DFT results

Compound	Case	Functional	Remark	Bader atomic charge of the reacting zirconium atom in the transition-state structure [e]	Bader atomic charge of the reacting fluorine atom in the transition-state structure [e]	Bader atomic charge of the reacting niobium atom in the transition-state structure [e]	Bader atomic charge of the reacting chlorine atom in the transition-state structure [e]
fluorinated monoclinic ZrO2(-111), with 18.0 F per nm²	ligand transfer F* + NbCl5 → Cl* + NbFCl4, which hands Cl to a top Zr atom (originally bonded to 5 F and 3 O), 1.33 nm² cell	r2SCAN+rVV10	the starting site has a lower form; the surface is metastable, as it has a lower form	2.77	-0.73	2.50	-0.66